DFT results

monoclinic CsCaHgBr₅ (cesium calcium mercury bromide) (C2/c) / r²SCAN+rVV10 / V_zz at the Cs nucleus: 5.77 ×10²¹ V/m² / η of the EFG at Cs: 0.36 / magnitude of e²qQ/h at the Cs site: 0.478 MHz / Cs NQR frequency ν_NQR (highest line): 0.101 MHz / V_zz at the Ca nucleus: -2.39 ×10²¹ V/m² / η of the EFG at Ca: 0.33
rhombohedral intermetallic YMg₃Rh₈ (R3m) / r2SCAN / V_zz at the Y nucleus: -0.06 ×10²¹ V/m² / η of the EFG at Y: 0.00
tetragonal FrBa₂Cr₂F₁₁ (francium barium chromium fluoride) (I4/mmm) / r²SCAN+U / V_zz at the Cr nucleus: 1.23 ×10²¹ V/m² / η of the EFG at Cr: 0.00 / magnitude of e²qQ/h at the Cr site: 4.46 MHz / Cr NQR frequency ν_NQR (highest line): 2.23 MHz
triclinic C₁₆H₁₄ClNO₃S (P1) / r²SCAN+rVV10 / V_zz at the N nucleus: -7.61 ×10²¹ V/m² / η of the EFG at N: 0.09 / magnitude of e²qQ/h at the N site: 3.76 MHz / N NQR frequency ν_NQR (highest line): 2.91 MHz / V_zz at the S nucleus: 16.4 ×10²¹ V/m² / η of the EFG at S: 0.78